{"formula": "Cu2ZrF8", "sg": "I222", "case": "(011) surface, ending in F over CuF", "xc": "r2SCAN meta-GGA", "moment within spheres of topmost atoms (Cu) [μB]": 0.74}
{"formula": "β-Ga2O3", "sg": "C2/m", "case": "chlorine-hafnium pair (Cl_O–Hf_Ga)", "xc": "HSE06 hybrid DFT", "net spin moment (charge +2) [μB]": 0}
{"formula": "HgBeTe2", "sg": "I-42d", "case": "(102)-oriented surface, outermost layer Te, subsurface Hg2Be2Te2, from the bulk band edges", "xc": "r2SCAN+rVV10", "electron affinity [eV]": 3.85}
{"formula": "zinc-blende SiGe", "sg": "F-43m", "case": "tin-fluorine pair (Sn_Ge–F_i), ordered alloy phase", "xc": "HSE06 hybrid DFT", "transition level above valence band (+1/-1) [eV]": 0.38, "transition level below conduction band (+1/-1) [eV]": 0.71}
{"formula": "BiZn2VO6", "sg": "P-1", "case": "nitrogen incorporated on the oxygen sublattice (N_O), most favourable growth environment for this defect, position 2i, (x, y, z) = (0.44, 0.62, 0.19)", "xc": "r2SCAN with HSE06 band edges", "formation energy with Fermi level in mid gap [eV]": 2.60}
{"formula": "wurtzite AlN", "sg": "P6_3mc", "case": "boron-zirconium pair (B_Al–Zr_Al)", "xc": "HSE06 hybrid DFT", "binding energy (positive if they attract) (Fermi level at the valence band's top) [eV]": -0.15, "binding energy (positive if they attract) (Fermi level at mid-gap) [eV]": 0.17, "binding energy (positive if they attract) (between neutral defects) [eV]": 0.44}
{"formula": "ferroelectric orthorhombic HfO2", "case": "fluorine-titanium pair (F_O–Ti_Hf)", "xc": "HSE06 hybrid DFT", "remark": "shallow levels aren't counted", "highest stable charge [e]": 2, "lowest stable charge [e]": -1}
{"formula": "Ba3Al2As4", "sg": "Pnma", "case": "(001)-oriented surface, outermost layer Ba, subsurface As, from the bulk band edges", "xc": "r2SCAN+rVV10", "ionization energy [eV]": 3.01}
{"formula": "BaSrTeSe", "sg": "R3m", "case": "(10-14) surface, ending in SrTe over BaSe, from the bulk band edges", "xc": "HSE06 hybrid DFT", "electron affinity [eV]": 2.35}
{"formula": "kyanite (Al2SiO5)", "sg": "P-1", "case": "vanadium incorporated on the aluminum sublattice, site multiplicity 2, Wyckoff letter i, coordinates 0.45, 0.7, 0.7", "xc": "HSE06 hybrid DFT", "transition level above valence band (+2/+1) [eV]": 0.60, "transition level below conduction band (+2/+1) [eV]": 7.12, "transition level above valence band (+1/0) [eV]": 2.17, "transition level below conduction band (+1/0) [eV]": 5.54, "transition level above valence band (0/-1) [eV]": 4.90, "transition level below conduction band (0/-1) [eV]": 2.81}
{"formula": "Ca4Bi1.467Sb0.533O", "sg": "I4/mmm", "case": "random mixed crystal", "xc": "r2SCAN+rVV10", "formation energy [eV per atom]": -1.79}
{"formula": "BaSn2O3", "sg": "C2/c", "case": "cobalt incorporated on the tin sublattice (Co_Sn)", "xc": "r2SCAN with HSE06 band edges", "remark": "further charges may be stable", "transition level above valence band (0/-1) [eV]": 1.43, "transition level below conduction band (0/-1) [eV]": 0.29}
{"formula": "zinc-blende AlAs", "sg": "F-43m", "case": "beryllium-vacancy pair (Be_Al–v_Al)", "xc": "HSE06 hybrid DFT", "remark": "Be_Al–v_Al can rearrange into a lower defect; another spin is within 0.1 eV", "net spin moment (charge -2) [μB]": 2}
{"formula": "CaWO4", "sg": "P2/c", "case": "(11-1)-oriented surface, outermost layer O, subsurface O and O", "xc": "r2SCAN meta-GGA", "outer atoms move out from slab middle (O) [Å]": 0.37}
{"formula": "AgBi4F13", "sg": "I-4", "case": "missing fluorine atom (v_F), 8g site at (0.07, 0.36, 0.89)", "xc": "r2SCAN with HSE06 band edges", "remark": "further charges may be stable", "zero phonon line (hole capture at charge -1) [eV]": 3.44, "relaxation energy (hole capture at charge -1) [eV]": 1.56, "mean phonon energy (hole capture at charge -1) [meV]": 29, "lower bound on the Huang Rhys factor (hole capture at charge -1)": 54.7, "classical barrier to nonradiative capture (hole capture at charge -1) [eV]": 0.56, "emission peak if radiative (hole capture at charge -1) [eV]": 1.88}
{"formula": "monoclinic NbTe2", "case": "(20-1)-oriented surface, outermost layer Te, subsurface Te and Te", "xc": "r2SCAN+rVV10", "work function [eV]": 5.04}